crystal; space group; case; theory; remark; result; lab value
tetragonal WGeSi; I4mm; -; optB86b-vdW; -; calculated bandgap 0.0 eV; -
FePO3; R3m; neutral P vacancy, 40-atom cell, from the pure elements; DFT (PBEsol); -; defect formation energy 4.1 eV; -
orthorhombic ZrTiSi₄; Amm2; -; DFT (PBE); -; electronic density of states near the Fermi level (within about 0.2 eV) 0.237 states/eV per atom; -
TiNiSi2; P4/mmm; Ta substituting for Ti, 1 in 8; DFT (PBEsol); -; substitutional energy 0.9 eV; -
tetragonal InGaTe₅; I4̄; (100)-oriented surface, thickness t = 15.9 Å; DFT (PBE); doubtful: it includes the strain energy of another functional's geometry; surface energy γ 0.1 J/m2; -
HfZrTi2N4; R-3m; (11-20) surface, 7.8 Å film; DFT (PBEsol); -; calculated bandgap 0.0 eV; -
MgZnF4; Cmmm; -; SevenNet-l3i5 (machine-learned potential); -; "GH 40.32 GPa; aggregate Young's modulus Y (VRH) 105.9 GPa"; -
SnO2; Pbca; (010) surface, 4.8 Å film; HSE03; -; calculated bandgap 3.7 eV; SnO2 (phase not stated): band gap 3.5 eV (approximate value, undoped n-type)